DFT results

PBEsol gives Se-site Bi in rhombohedral Cu3NbSeTe3 [R3m, no. 160] (1-in-4 replacement) a substitution energy of 2.16 eV.
MEAM (force field) gives tetragonal PtCu3 [I4/mmm, no. 139] a mean atomic volume of 12.7 Å^3/atom.
PBEsol gives monoclinic ordered Mg0.5Zn0.25Cd0.25S [Cm, no. 8] an average nearest-neighbor distance around Mg (CN = 4) of 2.441 Å.
PBEsol predicts that FeCo2 [C2/m] has a ΔHf of 0.03 eV atom⁻¹.
r2SCAN gives hexagonal MgCu6Zn6(10-11) [P6/mmm, no. 191] (d_slab = 3.8 Å) a specific surface energy of 1.31 J/m^2.
mBEEF predicts that Ag-site Fe in L12 Pt3Ag (1-in-8 replacement) has a DOS within ~0.4 eV of EF of 0.823 states/eV per atom, a spin polarisation near the Fermi level of -5.47 %, a total magnetic moment per cell of 4.473 Bohr magnetons and a maximum local spin moment of 3.590 Bohr magnetons.
PBEsol predicts that Se-site P (4-fold site) in rhombohedral Fe3Se4 [R-3, no. 148] (1-in-16 replacement) has a unit-cell edge length a of 8.959 Å, a cell parameter along the c axis of 10.10 Å, a mean dopant–neighbour distance over the 4 closest atoms of 2.221 Å and a relative change in volume per atom of -1.515 %.
optB88-vdW gives Si-site As (3-fold site) in monoclinic Hf3Ni2Si4 [C2/m, no. 12] (1-in-12 replacement) a DOS within ~0.4 eV of EF of 0.390 states/eV per atom.
PBEsol predicts that the (110) surface of half-Heusler ScNiSb [F-43m] (8.5 Å film) has an IP of 3.90 eV.
r2SCAN gives tetragonal HfTiMoCu(110) [P4mm, no. 99] (d_slab = 6.9 Å) a nearest-neighbor distance averaged over all atoms of 2.645 Å, a film thickness measured between the outermost atomic centers of 4.692 Å and a minimum distance between any two atoms of 2.571 Å.
PBEsol predicts that Cr substituting for Nb in Nb3Au [Pm-3n] (1 in 24) has a DOS within ~0.4 eV of EF of 1.139 states/eV per atom, a spin polarisation near the Fermi level of 0.02 %, a total magnetic moment per cell of 2.536 Bohr magnetons and a maximum local spin moment of 1.815 Bohr magnetons.
HSE06 gives monoclinic ordered Mg2Sn0.5Si0.5O4 [C2/m, no. 12] a unit-cell edge length a of 10.28 Å, a b lattice parameter of 5.905 Å and a cell parameter along the c axis of 5.945 Å.